Simulation summary

Ba2VO2F5 (space group P-1) / HSE / calculated bandgap: 5.11 eV
Ce4PaP5 (space group I4/m, no. 87) / r²SCAN / nearest-neighbour Pa–P distance: 2.81 Å / nearest-neighbour Ce–P distance: 2.93 Å
C12H15ClN4O7 (space group P-1, no. 2) / r²SCAN+rVV10 / C 2p orbital occupancy per atom: 2.4 / C 2p-band center vs. VBM (occupied states): -5.69 eV / H 1s orbital occupancy per atom: 0.5 / H 1s-band center vs. VBM (occupied states): -6.63 eV / O 2p orbital occupancy per atom: 4.8 / O 2p-band center vs. VBM (occupied states): -3.57 eV
MnFeNi4 (space group C2/m, no. 12) / r²SCAN / plasma energy: 5.46 eV / √⟨v_F²⟩: 4.91 ×10⁵ m/s / bulk resistivity × electron mean free path: 10.8 ×10⁻¹⁶ Ω m² / ħω_p,min: 5.30 eV / largest principal plasma frequency: 5.65 eV / ρ × λ (best axis): 10.3 ×10⁻¹⁶ Ω m²
NiSe3O9 (space group Cc, no. 9) / r²SCAN+U / mean local plus induced spin moment per Ni atom: 2 μB
LiH2F3 (space group Pnma) / r²SCAN+rVV10 / slope of E_g versus pressure: 104 meV/GPa / calculated dE_g/d ln V: -3.79 eV / calculated slope of the minimum direct gap vs. ln(V/V_0): -3.77 eV / inverse volume compressibility: 36.6 GPa
PbFePtO6 (space group P-3, no. 147) / r²SCAN / mean local plus induced spin moment per Fe atom: 3 μB
Zn2NCl (space group Pna21, no. 33) / r²SCAN shifted to the HSE06 gap / direct absorption edge (α = 1 μm⁻¹): 3.83 eV / calculated absorption onset relative to the band gap: 0.22 eV / direct absorption edge (α = 10 μm⁻¹): 4.86 eV / optical absorption coefficient for vertical transitions at a wavelength of 589 nm: 0.00 per μm / η_max of an ideal 0.5 μm thick solar cell (direct transitions only): 0.3 %
tantalum oxyphosphate (space group Pnma, no. 62) / r²SCAN / elastic constant C11: 281 GPa / elastic constant C12: 105 GPa / elastic constant C13: 129 GPa / elastic constant C22: 245 GPa / elastic constant C23: 121 GPa / elastic constant C33: 224 GPa
Ca2RhP (space group R3m, no. 160) / r²SCAN+rVV10 / real dielectric function ε_1(633 nm): -2.4 / imaginary part of the dielectric function at 633 nm: 4.7
C12H26Cl2N2O4Pd (space group P-1) / r²SCAN+rVV10 / principal component of the electric field gradient at the nitrogen site: -4.52 ×10²¹ V/m² / η_Q(N): 0.43 / size of the N NMR quadrupolar coupling C_Q: 2.23 MHz / highest nuclear quadrupole resonance frequency of nitrogen: 1.92 MHz / principal component of the electric field gradient at the chlorine site: 16.3 ×10²¹ V/m² / η_Q(Cl): 0.12
Li2ZnMn3O8 (space group P213) / r²SCAN+U / size of the Mn NMR quadrupolar coupling C_Q: 11.6 MHz / highest nuclear quadrupole resonance frequency of manganese: 3.19 MHz